KNaLa2Ti4O12 [Imm2] was studied in SCAN (remark: doubtful), where its electron effective mass m* equals 0.97 m₀.
GaIn3AlP3As2 [Pm] was studied in PBEsol (remark: doubtful: the gap is so narrow that the bands may be inverted), where its electron effective mass m* equals 0.05 m₀.
NbTaNa2O6 [R3m] was studied in PBEsol (remark: doubtful), where its electron effective mass m* equals 0.56 m₀.
A two-dimensional crystal of CdI2-type hafnium disulfide (number of layers: 3) was studied in PBE, where its electron effective mass m* equals 0.46 m₀.
Sn2GeSiO8 [C2] was studied in PBEsol, where its electron effective mass m* equals 0.46 m₀.
Within r2SCAN, Tl2Ga2SeTeS2 [Pma2] is found to have an electron effective mass m* of 0.36 m₀.
A two-dimensional crystal of ordered InSe0.5S0.5 [R3m] (1-layer-thick film) was studied in r²SCAN+D4, where its electron effective mass m* equals 0.23 m₀.
Within LDA, a sheet of beta-PbO [Pbcm] (3 layers) is found to have an electron effective mass m* of 0.32 m₀.
ordered Sc0.5In0.5N [R-3m] was studied in PBEsol, where its electron effective mass m* equals 0.40 m₀.
Within rev-vdW-DF2, Ge2Bi3SbTe8 [Pm] is found to have an electron effective mass m* of 0.12 m₀.
A two-dimensional crystal of BiSbSeTe2 [P2/m] (number of layers: 3) was studied in r2SCAN, where its electron effective mass m* equals 0.10 m₀.
Within PBE+D3(BJ), ordered In0.5Ga0.5Se [P-3m1] is found to have an electron effective mass m* of 0.08 m₀.
Within LDA, a two-dimensional crystal of Cd3Br4Cl2 [P-1] (number of layers: 2) is found to have an electron effective mass m* of 0.54 m₀.
Within r²SCAN+D3(BJ), a two-dimensional crystal of BiSb3Se2Te4 [Cm] (1-layer-thick film) is found to have an electron effective mass m* of 0.11 m₀.
Within GFN1-xTB (tight binding), Sn2Si3Ge5C10 [C2] is found to have an electron effective mass m* of 0.47 m₀.
Within PBEsol, Al3In3Ga2P2As6 [Pm] is found to have an electron effective mass m* of 0.06 m₀.